Compound & System & Theory & Shortest Zr_ads–Ag_surf bond distance [Å] & Shortest Cl_ads–Ag_surf bond distance [Å] & Largest Δd(Zr-Cl) on adsorption [Å] \\
\hline
adsorbed ZrCl4 on bare Ag(111) & adsorbed as the whole molecule, 0.87 per square nanometre & r2SCAN+rVV10 & 2.78 & 2.73 & 0.162 \\